DFT results

| Crystal | Space group | System | Theory | Remark | Result |
|---|---|---|---|---|---|
| orthorhombic N2 O1 Sc1 Ta1 | Pmc2₁, #26 | - | DFT-PBEsol | without LO-TO splitting | highest zone-center phonon frequency 919 cm-1 |
| rhombohedral Ga1 In1 N4 Sc2 | R3m, #160 | at the lattice parameters of InGaAl₂N₄ | DFT-r2SCAN | - | mean distance to the nearest neighbour 1.945 Å; mean distance from the Sc site to its 4 nearest neighbours 1.988 Å |